Calculated properties

beta-WP2, substitutional lead impurity at the tungsten site (Pb(W)), 1 in every 12 substituted by r2SCAN+SOC → density of states within about 0.4 eV of the Fermi energy 0.259 states/eV per atom
orthorhombic AlPt3Ca2Si4 [C222] by HSE06 → density of states within about 0.4 eV of the Fermi energy 0.286 states/eV per atom
monoclinic SnGe11 [Pm], substitutional phosphorus impurity at the germanium site (P(Ge)) (site 1 of 11), 1 in every 44 substituted by r2SCAN+SOC (remark: doubtful) → density of states within about 0.4 eV of the Fermi energy 0.104 states/eV per atom
Ga5N2As3 [C2], neutral Ga vacancy (site 1 of 3), 30-atom cell by PBEsol → density of states within about 0.4 eV of the Fermi energy 0.185 states/eV per atom
hexagonal Zn5Sr [P6/mmm] by HSEsol → density of states within about 0.4 eV of the Fermi energy 0.324 states/eV per atom
cubic ZnMo3 [Pm-3n], substitutional cadmium impurity at the zinc site (Cd(Zn)), 1 in every 8 substituted by HSE12s (remark: doubtful: the cell isn't fully relaxed) → density of states within about 0.4 eV of the Fermi energy 0.427 states/eV per atom
HfTi3Cu2 [P4mm], neutral Hf-on-Cu antisite (13-fold site), 24-atom cell by r2SCAN → density of states within about 0.4 eV of the Fermi energy 0.851 states/eV per atom
orthorhombic AuCaSrSi3 [Fmmm], neutral calcium-site vacancy (V(Ca)), 24-site supercell by PBEsol → density of states within about 0.4 eV of the Fermi energy 0.315 states/eV per atom
orthorhombic Pb4CuMg7 [Imm2], dopants close together by HSE06 → density of states within about 0.4 eV of the Fermi energy 0.179 states/eV per atom
orthorhombic MnHf3N [Cmcm], neutral manganese-site vacancy (V(Mn)), 30-site supercell by optPBE-vdW → density of states within about 0.4 eV of the Fermi energy 0.833 states/eV per atom
triclinic SnSi6C2Ge5 [P1] by r2SCAN+SOC → density of states within about 0.4 eV of the Fermi energy 0.084 states/eV per atom
Al4Hf2ZrC6 [R3m] by AM05 → density of states within about 0.4 eV of the Fermi energy 0.137 states/eV per atom
cubic Mo3Ti [Fm-3m] by r2SCAN → density of states within about 0.4 eV of the Fermi energy 0.792 states/eV per atom
Nb5Ir4Zn [P4/mmm], Ta substituting for Nb (site 2 of 3), 1 in 20 by r2SCAN+SOC → density of states within about 0.4 eV of the Fermi energy 0.781 states/eV per atom
rhombohedral GaCr2C [R-3m], neutral gallium-site vacancy (V(Ga)), 28-site supercell by PBEsol → density of states within about 0.4 eV of the Fermi energy 0.938 states/eV per atom, spin polarisation of the electronic states near the Fermi level 14.41 %, total spin magnetic moment of the cell 10.12 μB, largest atomic spin magnetic moment 0.724 μB
fcc NpH2, substitutional tantalum impurity at the neptunium site (Ta(Np)), 1 in every 16 substituted by HSE06 (remark: not the ground state) → density of states within about 0.4 eV of the Fermi energy 0.199 states/eV per atom, spin polarisation of the electronic states near the Fermi level -8.57 %, total spin magnetic moment of the cell 59.99 μB, largest atomic spin magnetic moment 3.163 μB